crystal, case, method, remark, ¹¹⁵In quadrupolar coupling constant C_Q [MHz]
InGaZnO4 with an amorphous structure, "In atom (bonded to 5 O; to 6 O without the defect; 2.35 Å from the defect) at an O vacancy holding one H (charge +1; as H on metal; the missing O was bonded to 1 In, 2 Ga and 1 Zn; nearest metals Ga at 1.9 Å, Zn at 2.1 Å, In at 2.3 Å, Ga at 2.5 Å and Ga at 2.9 Å)", HSE06 on r²SCAN geometries, "such values missed their lab check, which had only other elements; a learned potential made the glass", 345